Calculated properties

Within DFT-PBEsol, a (112̄0) slab of InAuCuBi (space group P3m1, no. 156) (film 6.5 angstroms in thickness) is found to have a theoretical bandgap of 0.00 eV.
Within HISS, a (112̄0) slab of Mg₂Cd₃S₄Te (space group R3m, no. 160) (film 8.3 angstroms in thickness) is found to have a theoretical Eg^dir of 2.860 eV.
Within DFT-HSE06, fluorine incorporated on the boron sublattice in Ta₃B₂ (space group P4/mbm, no. 127) (1 in every 12 substituted) (remark: doubtful: it includes the strain energy of another functional's geometry) is found to have a substitutional energy of 1.48 eV.
MgCu₂In (space group P6₃/mmc, no. 194) was studied in PET-OMAD-S (machine-learned potential), where its lowest Γ-point phonon frequency excluding acoustic modes (imaginary reported as negative) equals 64.48 cm^-1.
HfTiZr₂Se₂Te₆ (space group P1, no. 1) was studied in optB88-vdW, where its theoretical bandgap equals 0.00 eV.
Within DFT-HSE06, Y3AlO (space group R-3m) is found to have a theoretical bandgap of 0.00 eV.
Within MACE-MPA-0+D3(BJ) (machine-learned potential), Sr₃CaZr₄O₁₂ (space group P4̄2m, no. 111) is found to have a maximum zone-centre vibrational frequency of the computational cell of 786.8 cm^-1.
Within DFT-HSE06, Sr₂Bi₂O₅ (space group Pnma, no. 62) is found to have a theoretical maximum bandgap in the neighbourhood of the Fermi energy of 3.257 eV and a theoretical highest occupied to lowest unoccupied eigenvalue gap of 3.257 eV.
Within DFT-PBEsol, a (112̄0) slab of V₄InAlC₂ (space group P6̄m2, no. 187) (film 5.9 angstroms in thickness) is found to have a DOS near EF (about ±0.2 eV) of 0.661 states/eV per atom.
Within r2SCAN+D3(BJ), a 2D form of vanadium diselenide (space group Cmce, no. 64) (thickness of 2 layers) is found to have an ionisation energy of 5.60 eV.
Within DFT-PBEsol, BaMg₃ (space group P6₃/mmc, no. 194) is found to have a DOS near EF (about ±0.2 eV) of 1.026 states/eV per atom.
Y₂SbTe (space group P4/mmm, no. 123) was studied in r2SCAN+SOC, where its DOS near EF (about ±0.2 eV) equals 0.366 states/eV per atom and its average Fermi velocity equals 7.346 10⁵ m/s.
KC₂N₂Br (space group C2/m, no. 12) was studied in SCAN, where its theoretical bandgap equals 5.85 eV.
Within DFT-HSE06, aluminum incorporated on the gallium sublattice (next to 1 As and 3 Sb) in Ga₂AsSb (space group Pmn2₁, no. 31) (1 in every 16 substituted) is found to have a theoretical maximum bandgap in the neighbourhood of the Fermi energy of 0.723 eV and a theoretical highest occupied to lowest unoccupied eigenvalue gap of 0.723 eV. As measured, undoped GaAs0.5Sb0.5 (alloy, F-43m) has a band gap of 0.81 eV.
A neutral oxygen vacancy (next to 1 Hf and 2 Ti) in Hf₂TiGeO₈ (space group P2/m, no. 10) (24-atom cell, chemical potentials of the pure elements) was studied in DFT-HSE06 (remark: doubtful: it includes the strain energy of another functional's geometry), where its energy of formation equals 5.87 eV.
Within DFT-PBEsol, a (100) slab of Ag₂CuInS₄ (space group I4̄, no. 82) (film 5.6 angstroms in thickness) is found to have a specific surface energy of 0.43 J m-2.
Within DFT-PBEsol, Ta substituting for Bi in rhombohedral BiFeO3 (space group R3c) (1 in 8) (remark: doubtful) is found to have a substitutional energy of -3.05 eV.
Within MACE-MPA-0 (machine-learned potential), neutral antisite boron on the rhodium sublattice (site 3 of 4) in Rh₄Cu₂B₃ (space group Amm2, no. 38) (36-atom cell, chemical potentials of the pure elements) is found to have an energy of formation of 3.03 eV.
A (010) slab of AgCdInS₃ (space group Cm, no. 8) (film 4.1 angstroms in thickness) was studied in DFT (LDA), where its theoretical Eg^dir equals 1.669 eV.
A (112̄0) slab of Co₂AuCu₃Sn₆ (space group P312, no. 149) (film 7.0 angstroms in thickness) was studied in PET-OMat-S (machine-learned potential), where its specific surface energy equals 0.76 J m-2.
A neutral Sc-on-Ir antisite (site 1 of 3) in Sc6Ir5Pt (space group Cmmm) (36-atom cell) was studied in DFT-PBEsol, where its DOS near EF (about ±0.4 eV) equals 0.504 states/eV per atom.
Within DFT-PBEsol, Co₃PdNi₃ (space group I4mm, no. 107) (remark: without LO-TO splitting) is found to have a top zone-centre optical mode of 280 cm^-1.
Within WC, iron incorporated on the aluminum sublattice in orthorhombic silver aluminate (1 in every 8 substituted) is found to have a net magnetic moment of the simulation cell (spin only) of 5 μB and a highest spin magnetic moment among all atomic sites of 3.870 μB.
Within DFT-PBEsol, a (101̄0) slab of MgVN₂ (space group R3̄m, no. 166) (film 5.8 angstroms in thickness) is found to have a specific surface energy of 2.51 J m-2.
Within DFT (LDA), a neutral indium vacancy (site 6 of 7) in In₇GaSe₇S (space group Pm, no. 6) (32-atom cell, chemical potentials of the pure elements) (remark: doubtful: it includes the strain energy of another functional's geometry) is found to have an energy of formation of 2.51 eV.
Within DFT-r2SCAN, phosphorus incorporated on the oxygen sublattice (site 7 of 8) in Ca₂Ru₃O₈ (space group P1, no. 1) (1 in every 16 substituted) is found to have a cell parameter a of 5.061 Å, a b lattice parameter of 6.152 Å, a c of 6.395 Å, a mean distance between the dopant and its 2 nearest neighbours of 2.191 Å and a relative variation of the volume per atom of 2.368 %.
Within DFT-PBEsol, Sb substituting for Sn in CaLaAuSn (space group F-43m) (1 in 8) (remark: doubtful) is found to have a net magnetic moment of the simulation cell (spin only) of 0.222 μB and a highest spin magnetic moment among all atomic sites of 0.009 μB.
Within rMS-RPBEl, Sb substituting for Pb in Na2PbI4 (space group Cmmm) (1 in 4) is found to have a net magnetic moment of the simulation cell (spin only) of 1.001 μB and a highest spin magnetic moment among all atomic sites of 0.329 μB.
A thin (010)-oriented layer of Ga₃PAs₂ (~10 Å thick ({10-10} of the parent hexagonal lattice), outermost As replaced by Bi) was studied in DFT-PBEsol (remark: doubtful), where its electron work function equals 3.55 eV.
Within DFT-r2SCAN, niobium incorporated on the vanadium sublattice in VFe₄Au (space group F4̄3m, no. 216) (1 in every 4 substituted) (remark: doubtful) is found to have a DOS near EF (about ±0.4 eV) of 0.607 states/eV per atom, a spin polarization near the Fermi level of -42.68 %, a net magnetic moment of the simulation cell (spin only) of 31.16 μB and a highest spin magnetic moment among all atomic sites of 2.659 μB.
Within DFT-r2SCAN, a (110) slab of Y₃Co₂Ni (space group P4/mmm, no. 123) (film 9.4 angstroms in thickness) is found to have a specific surface energy of 1.41 J m-2.
Ag₂GeTe₃ (space group Cmc2₁, no. 36) was studied in MGGAC (remark: doubtful), where its conduction-band effective mass equals 0.15 m_0.